First-principles data

| crystal | space group | system | functional | mean atomic volume [Å3/atom] |
|---|---|---|---|---|
| GaNiRhZn | F-43m | under biaxial strain of +3.6% in the (110) plane | OFR2 | 12.9 |
| CuPt<sub>5</sub> | P4/mmm | - | HSE06 | 14.6 |